crystal	case	theory	remark	BE(C 1s) relative to E_vac of the surface prior to adsorption (single-line experimental calibration) [eV]
amorphous SiO2 with 4.1 Si-CH3 per nm²	C atom (in C5H8O2; bonded to O and 3 C; C-O 1.40 Å, C-C 1.50 to 1.52 Å) of reacted acetylacetone (enol) (turned into C6H11O2 (with CH3 from the slab, on Si)), coverage 0.69 per nm²	HSE06 ΔSCF on r2SCAN+rVV10 geometries	its lab check passed, but had no case like this; one small patch, and a learned potential made the glass; other products may be lower	291.13